When the second transition state in the aqueous cleavage of the Ge-Si bond of GeH2(SiH3)-SiH3 (a cluster model of SiGe) by NH3 (3 further explicit waters, etchant at 1 mol/L, direct path with no adduct; at this point: 2 H transfers) is calculated with B3LYP-D4/C-PCM, the Ge–Si(leaving group) distance is 4.068 Å and the imag. freq. (abs. value) is 1290 1/cm.
We ran LAK on r2SCAN geometries on a Ga atom (bonded to 5 O; to 4 O without the defect; 3.46 Å from the defect) at an O vacancy (charge +2; the missing O was bonded to 3 In; nearest metals In at 1.9 Å, In at 2.3 Å, In at 2.4 Å, In at 3.1 Å and Ga at 3.2 Å) in indium gallium oxide (amorphous, 1 In per 1 Ga) (remark: such values missed their lab check; a learned potential made the glass; the sign means little, as η is near 1) and found that its ⁷¹Ga NMR quadrupolar coupling parameter C_Q is 21.8 MHz.
We ran r2SCAN-D4//ωB97X-D3(BJ) on the gas-phase ion-pair formation e⁻ + Cu(OtBu) → Cu⁻ + OtBu⁺ (rearranged) + e⁻ (remark: not checked against measurements) and found that its reaction threshold energy from thermochemistry at 0 K is 7.34 eV.
When a Zn atom (bonded to 4 O at 1.93 to 2.05 Å) (the higher in coupling of 2 such) in amorphous In-Ga-Zn-O (In:Ga:Zn = 1:3:2) (non-defective cell, melt-quench realization 2) is calculated with r2SCAN with semicore states (remark: such values missed their lab check; a learned potential made the glass), the ⁶⁷Zn quadrupolar coupling constant C_Q is 25.8 MHz.
We ran rev-vdW-DF2 on the band of the bend of NH bonded to C and two Cu (mixed with the skeletal bend at CH bonded to two C; skeletal bend at C bonded to two C and N; the 4th highest in wavenumber of 4 such; one mode per cell) at the reacting site after the step aniline → NHPh* + H* (aniline dissociates at a bond to H) on pristine Cu(111) (supercell cross-section 0.9 nm²) (remark: not checked against measurements; the product may have lower forms) and found that its IR band intensity per simulation cell (electric field along the surface normal) is 0.0 km/mol.
When an Al atom (bonded to H and 2 C, and to O of the surface) of intact adsorbed AlHMe2 on amorphous Al2O3 with 7.2 OH per nm² (coverage 0.90 per nm²) is calculated with PBEsol ΔSCF on r2SCAN+rVV10 geometries (remark: its lab check passed, but had no case like this; one small patch, and a learned potential made the glass; the surface is metastable, as it has a lower form; a bond of the surface opens), the ΔEB(Al 2p3/2) relative to the substrate line is -1.37 eV.
When the gas-phase dissociative electron attachment e⁻ + Mo(OH)3 → Mo(OH)2 + OH⁻ is calculated with CCSD(T)//ωB97X-D3(BJ) (remark: not checked against measurements), the reaction threshold energy from thermochemistry at 0 K is 2.67 eV.
When a shorted capacitor of tetragonal (P4mm) PbTiO3 (001) between Pt(001) electrodes (25 cation planes thick, ending in TiO2, fcc Pt strained to fit the film, abrupt single-domain model, planes counted from the interface that the polarization points away from) is calculated with r2SCAN+rVV10 (remark: not checked against measurements), the average Bader charge of the cations in cation plane 13 is 2.29 e, the average Bader charge of the cations in cation plane 14 is 1.43 e, the average Bader charge of the cations in cation plane 15 is 2.29 e, the average Bader charge of the cations in cation plane 16 is 1.43 e, the average Bader charge of the cations in cation plane 17 is 2.29 e and the average Bader charge of the cations in cation plane 18 is 1.43 e.
When Cr replacing Hf in monoclinic HfO2 [P2_1/c] (N↑ − N↓ equivalent to 2 μB at q = +2 and 1 μB at q = +1) is calculated with DD-r2SCAN (remark: the same atoms are lower as another defect; the host also self-traps holes; from an extrapolated curve; such barriers missed their lab check, and real ones can be far lower), the classical thermal barrier for hole capture from the 1D configuration-coordinate model, starting charge state +1 is 0.03 eV and the hole capture barrier from Marcus theory (initial charge state +1) is 0.02 eV.
We ran DFT-HSE06 on the Σ3 (11-1)/(-1-15)[1-10] asymmetric tilt GB in B1-MgO (remark: not checked against measurements) and found that its grain boundary energy is 2.476 J/m^2.
When Al replacing Si paired with a H interstitial in sinoite (Si2N2O) (charge -1, spin 1/2, about C1 symmetry, nucleus: Si with 1 O at 1.64 Å and 3 N at 1.68 to 1.74 Å, 3.1 Å from the atom with the most spin) is calculated with DFT-HSE06 (remark: this charge is never the stable one), the spin density integrated over the atom's Voronoi cell is 0.001 electrons and the d contribution to the site's PAW-sphere spin magnetisation is 0.001 electrons.
When AlCl3 on Cl-functionalized α-cristobalite SiO2(101) (4.9 Cl per nm²) (molecular adsorption, coverage 0.61 nm⁻²) is calculated with r2SCAN+rVV10 (remark: not checked against measurements), the E(adsorbate/surface) − E(surface) − ½E(Al2Cl6) is 0.11 eV.
When a Ga atom (bonded to 5 O; 3.78 Å from the defect) at interstitial H (charge +1; as a hydroxyl; nearest metals In at 2.5 Å, In at 2.7 Å, In at 2.7 Å, In at 2.9 Å and In at 3.0 Å) in indium gallium oxide (amorphous, 3 In per 1 Ga) is calculated with DFT-r2SCAN (remark: such values missed their lab check; a learned potential made the glass; includes a lasting rearrangement of the glass), the ⁷¹Ga NMR quadrupolar coupling parameter C_Q is 8.7 MHz and the asymmetry parameter of the nuclear quadrupole interaction is 0.48.
When MoCl5 adsorbed on a full inhibitor layer of pinacolborane (bound by HBpin → BC6H12O2* + ½ H2; 2.6 per nm²), less one molecule per cell, on bare Mo(110) (1.54 nm² cell) is calculated with optB88-vdW//r2SCAN+rVV10 (remark: not checked against measurements), the energy change on adsorption of the intact molecule (negative if bound) is -6.27 eV.
When gaseous SiBr⁻ (triplet, anion of: bromosilylidyne radical) is calculated with B2GP-PLYP-D3(BJ)//ωB97X-D3(BJ) (remark: the singlet is spin-contaminated, so the true gap is probably about twice this), the singlet–triplet electronic energy gap (ES − ET) is 0.24 eV.
We ran CCSD(T)//ωB97X-D3(BJ) on the gas-phase ion-pair formation e⁻ + HfEt → Hf⁺ + C2H5⁻ + e⁻ (remark: not checked against measurements; an atom's spin-orbit lowering may be too small) and found that its reaction threshold energy from thermochemistry at 0 K is 9.40 eV.
We ran ωB97M-V//ωB97X-D3(BJ) on gaseous RhHCl2 (name: dichlorohydridorhodium) (remark: a ground state's spin is unsure) and found that its rhodium 4d content of the orbital vacated by vertical electron removal is 65 %, its chlorine 3p content of the orbital vacated by vertical electron removal is 26 %, its rhodium 5s content of the orbital vacated by vertical electron removal is 6 % and its RMS radius of the vertically ionized orbital is 1.5 Å.
We ran optB88-vdW//rev-vdW-DF2 on TiH(NH)F(a) → TiH(NH)(a) + F(a) on TiN(100)-N/Ti (remark: the same calculation in rev-vdW-DF2 missed its lab check) and found that its energy barrier for the surface reaction from the adsorbed initial state is 1.83 eV.
We ran transition-state theory on r2SCAN+rVV10 (no better than guessing on published processes) on the initial uptake of MoO2Cl2 with no inhibitor on TiN(111), with a full layer of NH in the places of the next N versus amorphous HfO2 with 6.7 OH per nm² (partial pressure of the precursor: 10 Pa) (remark: this method missed its lab check on sticking probabilities; first steps on ideal surfaces, not a film's selectivity; one patch of a glass that a learned potential made; the limits are for a further step that takes 1 s or no time; this approach missed its lab check on selectivity) and found that its lower limit of log10 of the uptake rate on NH-covered TiN over that on HfO2 (250 °C) is -4.4, its lower limit of log10 of the uptake rate on NH-covered TiN over that on HfO2 (400 °C) is -5.6, its lower limit of log10 of the uptake rate on NH-covered TiN over that on HfO2 (550 °C) is -5.3, its upper limit of log10 of the uptake rate on NH-covered TiN over that on HfO2 (250 °C) is -0.4, its upper limit of log10 of the uptake rate on NH-covered TiN over that on HfO2 (400 °C) is -1.0 and its upper limit of log10 of the uptake rate on NH-covered TiN over that on HfO2 (550 °C) is -1.5.
We ran LAK + Boltzmann transport with a constant mean free path on Rb5Cd2Tl11 [Amm2] (crystal structure from r2SCAN, cell edges a, c, b in order of increasing length) (remark: the same calculation in r2SCAN missed its lab check; may not be converged; so anisotropic that a polycrystal's value can lie far from the mean) and found that its 295 K ordinary Hall coeff. (low field, B along a, − for electrons, + for holes) is 104 ×10⁻¹⁰ m³/C, its weak-field ordinary Hall coefficient at 295 K with the magnetic field along the b axis is 51.4 ×10⁻¹⁰ m³/C, its ordinary part of the weak-field Hall coefficient at 295 K for H//c (RH < 0 if electron-like) is 70.5 ×10⁻¹⁰ m³/C and its ordinary RH at 295 K (low-field limit, directional average, negative if electron-like) is 75.4 ×10⁻¹⁰ m³/C.
When the reaction Al(Me-amd)I* → Al(Me-amd)* + I* on Al-terminated θ-CuAl2(001) (Me-amd: N,N'-dimethylacetamidinate) is calculated with harmonic transition-state theory on RPBE//rev-vdW-DF2, the log10 k_fwd (s⁻¹) at 200 °C is 6.4, the log10 k_fwd (s⁻¹) at 300 °C is 7.5, the log10 k_fwd (s⁻¹) at 400 °C is 8.4 and the log₁₀(k_−1/s⁻¹), reverse step, per site with θ = 1 for each reacting adsorbate, T = 300 °C is 10.9.
When an O atom (of a hydroxyl; neighbours Ga at 1.91 Å (which has 4 O), In at 2.24 Å (5 O), Zn at 2.33 Å (5 O); H at 0.973 Å; 0.97 Å from the defect) at interstitial H (charge -1; as a hydroxyl; nearest metals Ga at 2.5 Å, Zn at 2.6 Å, Ga at 2.6 Å, In at 2.8 Å and Ga at 3.0 Å) in amorphous phase of InGaZnO4 (270 K/ps quench) is calculated with HSE06 on r2SCAN geometries (remark: such values missed their lab check; a learned potential made the glass; metals trap two of the electrons, and in HSE06 such forms are almost never as stable as charge +1; includes a lasting rearrangement of the glass), the C_Q(¹⁷O) is -6.19 MHz and the asymmetry parameter of the nuclear quadrupole interaction is 0.34.
When the gas-phase dissociative ionization e⁻ + SiMe3Cl → SiMe2Cl + CH3⁺ + 2 e⁻ is calculated with CCSD(T)//ωB97X-D3(BJ) (remark: not checked against measurements), the reaction threshold energy from thermochemistry at 0 K is 13.77 eV.
When the reaction Ru(dmbd)(CO)3 → Ru(dmbd)(CO)2* + CO (Ru(dmbd)(CO)3 = tricarbonyl(2,3-dimethylbutadiene)ruthenium) at a full inhibitor layer of acetic acid (bound by AcOH + NH2* → C2H3O2* + NH3; 4.3 per nm²) on amorphous Si3N4 surface with 4.3 NH2 nm⁻² and 4.3 NH nm⁻² (simulation cell cross-section 1.16 nm²) is calculated with r2SCAN+rVV10 (remark: not checked against measurements; its edge-sharing tetrahedra may be unusually reactive; one patch of a glass that a learned potential made; the slab has a lower form), the ΔE_rxn (separated reactants → separated products) is 1.96 eV.
We ran transition-state theory with Eckart tunneling on CCSD(T)//ωB97X-D3(BJ) on the gas-phase protolysis InCl3 + HCOOH → In(HCOO)Cl2 + HCl (remark: the same calculation in ωB97M-V missed its lab check on rates; overstated, as the saddle lies below the reactants; its basis overbinds saddles with such heavy atoms, so the barrier is probably too low) and found that its log₁₀ of the second-order rate constant (cm³ molecule⁻¹ s⁻¹) in the infinite-pressure limit at 100 °C is -12.6, its log₁₀ of the second-order rate constant (cm³ molecule⁻¹ s⁻¹) in the infinite-pressure limit at 200 °C is -12.9, its log₁₀ of the second-order rate constant (cm³ molecule⁻¹ s⁻¹) in the infinite-pressure limit at 300 °C is -13.1 and its log₁₀ of the second-order rate constant (cm³ molecule⁻¹ s⁻¹) in the infinite-pressure limit at 400 °C is -13.1.
We ran HSE06 on r2SCAN+rVV10 geometries on rutile TiO2 with 2 Sr for Ti and 2 O vacancies in 8 formula units (lowest arrangement found, stress-free, space group P1) (remark: not checked against measurements; the rutile cell is probably only metastable; the rutile cell is partly reconstructed; functionals give different forms of the rutile cell) and found that its calculated electronic band gap is 4.7 eV.
We ran scalar-relativistic r2SCAN on a two-atom system of uncharged Li and Sb in free space (lowest state identified, spin-unrestricted SCF) and found that its ⟨S²⟩ at 0.1 Å is 0.00, its ⟨S²⟩ at 0.125 Å is 0.00, its ⟨S²⟩ at 0.15 Å is 0.00, its ⟨S²⟩ at 0.2 Å is 0.00, its ⟨S²⟩ at 0.25 Å is 0.00 and its ⟨S²⟩ at 0.3 Å is 0.00.
When the gas-phase dissociative ionization e⁻ + GaEt → Ga + C2H5⁺ + 2 e⁻ is calculated with ωB97M-V//ωB97X-D3(BJ) (remark: not checked against measurements), the reaction threshold energy from thermochemistry at 0 K is 10.39 eV.
We ran optB88-vdW//rev-vdW-DF2 on MoO2I(a) → MoO2(a) + I(a) on the Si-terminated (110) face of Mo3Si (remark: the same calculation in rev-vdW-DF2 missed its lab check; the saddle is mainly another motion than the bond's breaking) and found that its energy barrier for the surface reaction from the adsorbed initial state is 0.43 eV.
We ran transition-state theory on HSE06-D3(BJ)//r2SCAN+rVV10 on the reaction N2(g) → N2* (addition to dangling bonds; one N atom bonds to each site) at two neighbouring top atoms (bare C and bare C) on otherwise H-covered (000-1) surface of 4H-SiC (periodic surface cell, 0.98 nm²) (remark: r2SCAN+rVV10 missed its lab check on barriers; a spin crossing wasn't calculated; its electronic state is in doubt) and found that its log10 of the number of barrier crossings per second per free site from the gas at 1 Torr, 1100 °C is 1.1, its log10 of the number of barrier crossings per second per free site from the gas at 1 Torr, 1350 °C is 1.5 and its log10 of the number of barrier crossings per second per free site from the gas at 1 Torr, 1600 °C is 1.9.
We ran ωB97M-V//ωB97X-D3(BJ) on the gas-phase reaction e + GeBr3I → GeBr3 + I⁺ + 2e (remark: not checked against measurements) and found that its reaction threshold energy from thermochemistry at 0 K is 12.63 eV.
We ran RPBE on r2SCAN geometries on the recoil ejection of GeCl from the surface of Ge(100)-(2×1), with one Cl on each dimer atom (kick along the outward normal to the group GeCl as a whole, which has 3 Ge-Ge bonds to the surface and whose Ge lies 2.03 Å below the highest atom, 1.28 nm² cell at 0 K) (remark: the same calculation in r2SCAN missed its lab check on differences between elements' cohesive energies) and found that its unrelaxed removal energy of neutral GeCl (all atoms fixed) is 3.73 eV.